| crystal | system | functional | remark | electron barrier shift (positive for an increase in effective work function) [eV] |
|---|---|---|---|---|
| interstitial N in a stack of monoclinic HfO2(010) between TiN(001) electrodes with 3.7 extra O per nm² | 1.7 Å from the outermost atomic plane of the electrode at interface 1, 9.4×10¹³ cm⁻² | LAK | one site in one model; only its sign was checked against measurements | 0.04 |